Calculated properties

1. Zn2SnSiO6 (R3), +2.4% biaxial strain in the (0001) plane: DFT (r2SCAN) CBM effective mass 0.27 m0
2. niobium phosphide (NbP) (P6̄m2, #187): DFT-PBEsol elastic stiffness coefficient c33 414.1 GPa, elastic stiffness coefficient c44 199.7 GPa
3. tetragonal potassium hexabromostannate, +2.4% biaxial strain in the (001) plane: PBE+D3 strain energy per atom 1.551 meV/atom, average in-plane stress (tensile positive) 0.292 GPa
4. monoclinic copper(II) fluoride, -3% uniaxial strain along [001]: MACE-MPA-0 (machine-learned potential) (remark: not the ground state) strain energy per atom 2.735 meV/atom, tension-positive uniaxial stress -2.385 GPa
5. Mn2AsPS6, sheet, +3% biaxial strain in its plane: DFT (r2SCAN) mean nearest-neighbour distance 2.265 Å, distance between the outermost atomic planes 3.002 Å, minimum first-shell coordination distance d_min of Mn 2.430 Å, longest Mn bond length in the first coordination shell 2.659 Å
6. Sb3GaSe4Te2, sheet: DFT-PBE (remark: doubtful) electron affinity χ 4.62 eV
7. Ti₃Hf₃C₄Si₂ (P3m1, #156): AM05 formation energy -0.91 eV/atom
8. Si₂GeSn (P4̄m2, #115), +1.2% biaxial strain in the (001) plane: PET-OMat-S (machine-learned potential) (remark: without LO-TO splitting) highest Γ-point phonon frequency 357 1/cm